DFT results

CdI2-type hafnium(IV) sulfide, C_S by DD-RSH-CAM -> distance between C and its nearest neighbor Hf in the -2 charge state 2.07 angstrom, off-centre displacement of the C atom at charge -2 0.50 angstrom